First-principles data

Formula & Space group & Method & DOS within ~0.2 eV of E$_F$ [states/eV per atom] & Average Fermi velocity [10⁵ m/s] & Spin polarisation of the electronic states near the Fermi level [%] & Largest local magnetic moment (spin contribution) [μB] \\
\hline
NpTe (neptunium monotelluride) & Fm$\bar{3}$m & r2SCAN & 2.469 & 1.125 & 84.99 & 4.215 \\